Simulation summary

Q: What does optPBE-vdW give for Ag substituting for Mg in MgF2 (Pbcn) (1 in 8) (remark: doubtful: it includes the strain energy of another functional's geometry)?
A: The substitution energy E_sub is 8.25 eV.

Q: What does r²SCAN+SOC give for a cadmium-on-aluminum substitution (next to 2 Ag and 10 Al) in Ag₅Al₆ (C2/m) (1 in 18) (remark: doubtful)?
A: The substitution energy E_sub is 0.61 eV.

Task: estimate the WC result for a germanium-on-phosphorus substitution (site 2 of 2) in ordered LaP₀.₇₅Sb₀.₂₅ (Pmmm) (1 in 12) (remark: doubtful: it includes the strain energy of another functional's geometry).
Answer: substitution energy E_sub 1.90 eV

Task: estimate the HSE result for a bismuth-on-arsenic substitution (site 3 of 6) in ordered In₀.₁₂₅Ga₀.₈₇₅P₀.₂₅As₀.₇₅ (Cm) (1 in 12).
Answer: substitution energy E_sub 1.24 eV

Task: estimate the r²SCAN+SOC result for a titanium-on-niobium substitution in CuAu-type IrNb (1 in 16).
Answer: substitution energy E_sub -0.47 eV

Task: estimate the optB88-vdW result for a gallium-on-mercury substitution (site 3 of 4) in CdHg₂Te₃ (Pm) (1 in 8) (remark: doubtful: it includes the strain energy of another functional's geometry).
Answer: substitution energy E_sub -0.15 eV

Q: What does LDA give for a vanadium-on-tantalum substitution in MoNTa (P4/nmm) (1 in 8) (remark: doubtful: it includes the strain energy of another functional's geometry)?
A: The substitution energy E_sub is 0.50 eV.

Q: What does PET-MAD-S 1.6 (machine-learned potential) give for a beryllium-on-platinum substitution in CoO₂Pt (R3̄m) (1 in 7)?
A: The substitution energy E_sub is -0.95 eV.

Q: What does r²SCAN+rVV10+SOC give for a tellurium-on-phosphorus substitution (site 4 of 6) in AsGa₇P₆ (Cm) (1 in 12) (remark: doubtful: it includes the strain energy of another functional's geometry)?
A: The substitution energy E_sub is 1.70 eV.

Q: What does GGA-PBEsol give for a molybdenum-on-vanadium substitution in B₆V₂W (P6/mmm) (1 in 6)?
A: The substitution energy E_sub is 1.47 eV.

Task: estimate the HSE result for a cadmium-on-copper substitution in double perovskite CuIrO₆Sr₂ (1 in 5) (remark: not the ground state; doubtful: it includes the strain energy of another functional's geometry).
Answer: substitution energy E_sub -0.59 eV

Q: What does mBEEF give for a mercury-on-aluminum substitution (4-fold site) in Al₄PtRu (R3̄m) (1 in 16)?
A: The substitution energy E_sub is 1.77 eV.

Q: What does r²SCAN give for a germanium-on-silicon substitution in Ni₇Si (Fm3̄m) (1 in 4) (remark: doubtful)?
A: The substitution energy E_sub is 0.75 eV.

Q: What does r²SCAN give for Y substituting for Ca in Ca2SiS4 (Fddd) (1 in 8)?
A: The substitution energy E_sub is 1.10 eV.

Task: estimate the vdW-DF-cx result for a ruthenium-on-lutetium substitution in LuO₄V (C2/c) (1 in 4) (remark: doubtful: it includes the strain energy of another functional's geometry).
Answer: substitution energy E_sub 9.73 eV

Task: estimate the GGA-PBEsol result for a boron-on-germanium substitution in Cu₂GeS₃ (Imm2) (1 in 5).
Answer: substitution energy E_sub 0.00 eV

Q: What does r²SCAN+D4 give for a bromine-on-tellurium substitution (site 4 of 4) in ordered GaTe₀.₅Se₀.₁₂₅S₀.₃₇₅ (Pm) (1 in 8)?
A: The substitution energy E_sub is 0.51 eV.

Task: estimate the r²SCAN result for a phosphorus-on-sulfur substitution in S₄Sn₃Te₄Ti (C2/m) (1 in 12).
Answer: substitution energy E_sub 1.83 eV

Q: What does rMS-RPBEl give for an antimony-on-tin substitution (next to 3 Ni and 3 Pd) in AuNiPdSn₂ (P3m1) (1 in 12) (remark: doubtful: it includes the strain energy of another functional's geometry)?
A: The substitution energy E_sub is 0.31 eV.

Q: What does GGA-PBEsol give for an indium-on-titanium substitution in C54 Si₂Ti (Fddd) (1 in 12)?
A: The substitution energy E_sub is 4.41 eV.

Q: What does HSE06+D3(BJ) give for a rhodium-on-indium substitution (site 2 of 2) in epsilon-InSe (1 in 16) (remark: doubtful: it includes the strain energy of another functional's geometry)?
A: The substitution energy E_sub is 2.50 eV.

Q: What does r²SCAN give for a lithium-on-nickel substitution (next to 1 Co and 11 Ni) in CoNi₈ (I4/mmm) (1 in 24)?
A: The substitution energy E_sub is 0.34 eV.

Task: estimate the GGA-PBEsol result for a zirconium-on-scandium substitution in MnRh₂Sc (P4/mmm) (1 in 8).
Answer: substitution energy E_sub 0.14 eV

Q: What does OFR2 give for Ni substituting for Ru in RuCuAl3 (I4mm) (1 in 5) (remark: doubtful: it includes the strain energy of another functional's geometry)?
A: The substitution energy E_sub is 0.90 eV.

Q: What does HSE give for an iridium-on-silicon substitution in Ni₂Si₂Zr (I4/mmm) (1 in 10)?
A: The substitution energy E_sub is 2.07 eV.

Task: estimate the r²SCAN+D3(BJ) result for a germanium-on-arsenic substitution in AsBaHMg (P3m1) (1 in 9).
Answer: substitution energy E_sub 2.26 eV

Q: What does HSE give for Se substituting for C (site 1 of 2) in TaNb2CN2 (P3m1) (1 in 8)?
A: The substitution energy E_sub is 4.51 eV.

Task: estimate the r²SCAN result for an aluminum-on-germanium substitution in Ga₃Ge₂IrMg₃ (P31m) (1 in 6).
Answer: substitution energy E_sub 0.59 eV

Task: estimate the r²SCAN+rVV10+SOC result for an antimony-on-tellurium substitution in CaGeTe₂ (R3̄m) (1 in 14).
Answer: substitution energy E_sub 1.55 eV

Task: estimate the GGA-PBEsol result for a tungsten-on-cobalt substitution in CsCl-type CoSi (Pm3̄m) (1 in 16).
Answer: substitution energy E_sub 1.28 eV

Q: What does GGA-PBEsol give for a phosphorus-on-arsenic substitution in As₃HSr₅ (P6₃/mcm) (1 in 12)?
A: The substitution energy E_sub is 0.15 eV.

Task: estimate the r²SCAN result for a bromine-on-selenium substitution in Pd₃Se₂ (R3) (1 in 14).
Answer: substitution energy E_sub 0.84 eV